one-shot HSE06 on r²SCAN+rVV10 orbitals and geometries gives a Pbcn Hf₀.₅Zr₀.₅O₂ (011) slab in vacuum (8 cation layers) (Miller indices referred to a 4.9 × 5.7 × 5.2 Å cell, alternating Hf and Zr planes, 3 H₂O adsorbed per 38 Å² cell on each surface) (remark: not checked against measurements; sensitive to the arrangement of H; the k-mesh can miss a band edge) an ionisation energy (face with the higher vacuum level) of 7.36 eV, an ionisation energy (face with the lower vacuum level) of 7.12 eV, an electron affinity (face with the higher vacuum level) of 1.12 eV, an electron affinity (face with the lower vacuum level) of 0.88 eV and a calculated band gap (counting any surface states) of 6.24 eV.